DFT results

When OH-terminated a-HfO$_{2}$ (6.7 OH/nm² before exposure) after taking up 3.3 HF/nm² (lateral cell area of 1.20 nm²) is calculated with r2SCAN+rVV10 (remark: a rebuilt layer, which a real surface needn't reach; from a provisional projection; one patch of a glass that a learned potential made), the ICOHP(F-Hf), mean for added F bonded to 1 Hf is -5.81 eV and the mean ICOBI per F–Hf bond, added F with 1 Hf neighbors is 0.63.